DFT results

With DFT (PBEsol), we obtain for Ge₃Sb₄ (space group P31c, no. 159) a volume of 30.3 Å^3/atom. With DFT (PBEsol), we obtain for HfTa₅N₆ (space group P6̄m2, no. 187) a volume of 10.6 Å^3/atom. With r2SCAN meta-GGA, we obtain for V₂WN₃ (space group P6̄2c, no. 190) a volume of 9.1 Å^3/atom. Calculations on AgAuCd₂Bi₂ (space group R3m, no. 160) (biaxial ε_∥ = -1%, (0001) plane) with SevenNet-l3i5 (machine-learned potential) yield a volume of 26.1 Å^3/atom.